First-principles data

Crystal & Functional & Remark & Bond strength (BDE, 0 K) [eV] \\
\hline
removal of one fluorine atom from an isolated HfF$_{2}$(NH$_{2}$) molecule to leave HfF(NH$_{2}$) & PBE0-D3(BJ)//ωB97X-D3(BJ) & not checked against measurements; the spin-orbit correction may lower a closed shell slightly too much & 6.78 \\